Formula & Symmetry & System & Functional & Remark & E_vac − EF [eV] \\
\hline
Si6 V1 W2 & C222 & (001)-oriented surface, thickness t = 6.4 Å & DFT (r2SCAN) & - & 4.3 \\
Ga2 Mn2 Se5 & - & silicon-for-gallium substitution in a sheet, doped with 25% silicon & HSEsol & not the ground state; doubtful: this k-mesh is coarse for a metal & 3.7 \\